DFT results

Formula  Space group  Case  Method  Remark  Surface formation energy [J m-2]
(112̄0) rhombohedral H1 N1 Sr2 surface  R3̄m  slab thickness = 13.2 Å  PET-MAD-S 1.6 (machine-learned potential)  -  1.01
(0001) hexagonal Ni3 V1 surface  P6₃/mmc  slab thickness = 8.2 Å  r2SCAN+rVV10  -  2.71
(110) tetragonal Pt4 Rh1 V5 surface  P4/mmm  slab thickness = 7.6 Å  AM05  doubtful: it includes the strain energy of another functional's geometry  3.16
(100) monoclinic Bi1 Ir1 Sb1 surface  P2₁/c  slab thickness = 12.2 Å  r²SCAN  -  0.90